We ran HISS on KRb₂TlCl₆ (space group R-3, No. 148) (remark: without LO-TO splitting) and found that its top optical phonon is 272 cm-1.